DFT results

According to RPBE//rev-vdW-DF2, surface decomposition of CH₂CH* to CH₂C* + H* on the Si termination of TiSi₂(111) in the C54 phase has an intrinsic activation energy of the surface step, from the adsorbed reactant of 1.24 eV.